First-principles data

compound	space group	method	remark	ΔH_f [eV per atom]
Y2CuGe6	Amm2, orthorhombic	PBEsol	-	-0.50
CaHfSiO5	C2/c	HSE06	-	-3.39
Na2YLaO4	P2/m, monoclinic	MACE-MPA-0 (machine-learned potential)	-	-2.84
Ag4Y3SbO4S4	I4mm	TM	doubtful: it includes the strain energy of another functional's geometry	-1.72